DFT results

| Formula | Symmetry | Functional | Result | experiment |
|---|---|---|---|---|
| K3NaGa6 | I4mm | LDA | D_calc 3.796 g cm⁻³; mean nearest-neighbor separation 2.782 Å; a 5.984 Å; unit-cell parameter c 13.65 Å; mean nearest-neighbor distance d_NN(K) 3.227 Å; mean nearest-neighbor distance d_NN(Na) 3.067 Å | - |
| PdPt5ZnAl | I212121 | PBEsol | D_calc 16.83 g cm⁻³; mean nearest-neighbor separation 2.722 Å; a 5.478 Å; b-axis lattice constant 5.478 Å; unit-cell parameter c 15.44 Å; mean nearest-neighbour (NN) distance of platinum for a coordination number of 12 2.736 Å | - |
| Hf3ZrC4 | Pm-3m | PBEsol | D_calc 11.35 g cm⁻³; mean nearest-neighbor separation 2.311 Å; a 4.622 Å; mean nearest-neighbour (NN) distance of zirconium for a coordination number of 6 2.311 Å; mean nearest-neighbour (NN) distance of hafnium for a coordination number of 6 2.311 Å | - |
| rock-salt ZnO | Fm-3m | PBE | D_calc 6.658 g cm⁻³; mean nearest-neighbor separation 2.165 Å; mean nearest-neighbour (NN) distance of zinc for a coordination number of 6 2.165 Å | density 6.91 g/cm³ (rock salt) |
| SiGe2N4 | Imma | PBEsol | D_calc 5.806 g cm⁻³; mean nearest-neighbor separation 1.896 Å; a 5.688 Å; b-axis lattice constant 5.716 Å; unit-cell parameter c 8.070 Å; mean nearest-neighbour (NN) distance of silicon for a coordination number of 6 1.908 Å | - |
| CoPd3 | Pm-3m | PBEsol | D_calc 11.46 g cm⁻³; mean nearest-neighbor separation 2.686 Å; a 3.798 Å; mean nearest-neighbour (NN) distance of palladium for a coordination number of 12 2.686 Å; mean nearest-neighbour (NN) distance of cobalt for a coordination number of 12 2.686 Å | - |
| CoIrGa6 | Pmn21 | PBEsol | D_calc 8.486 g cm⁻³; mean nearest-neighbor separation 2.383 Å; a 6.532 Å; b-axis lattice constant 6.340 Å; unit-cell parameter c 6.326 Å; mean nearest-neighbour (NN) distance of iridium for a coordination number of 8 2.512 Å | - |
| Ag10P2S8I3Cl | Cm | PBEsol | D_calc 5.655 g cm⁻³; mean nearest-neighbor separation 2.365 Å; a 12.84 Å; b-axis lattice constant 14.92 Å; unit-cell parameter c 6.411 Å; ∠(a, c) of the conventional cell 119.9 degrees | - |